1. Zn4SeS3 [P-43m], temperature: 300, mass of: Se, mass: 32.1: Boltzmann equation in the hybrid HSE06, with Se's mass set to 32.1 off-diagonal share of the phonon thermal conductivity at room temperature in an HSE06 BTE calculation with the mass of one atomic species changed 1.04 %, 4ph share of the total scattering rate of heat-carrying phonons at room temperature (HSE06 phonon BTE, mass substitution on one element) 18.5 %, κ$_L$-weighted median phonon MFP at room temperature (HSE06 BTE, one element's atomic mass modified) 302.8 nm, κ$_L$ along a at room temperature (HSE06 BTE, one element's mass changed) 30.17 W m-1 K-1, κ$_L$ along b at room temperature (BTE, HSE06, one element's mass modified) 30.17 W m-1 K-1, c-axis κ$_L$ at room temperature (HSE06, phonon BTE, one element's mass modified) 30.17 W m-1 K-1